Computed values

Task: estimate the HSE06@PBE result for the (001) facet of B1 lead selenide (thickness t = 15.2 Å).
Answer: ionization potential 4.65 eV

Task: estimate the DFT-LDA result for FeB-type TiSi (Pnma).
Answer: density of states within about 0.2 eV of the Fermi level 0.320 states/eV per atom